According to MACE-MPA-0 (machine-learned potential), In4ISe2S [Cm] has a volume per atom of 32.0 Å³/atom.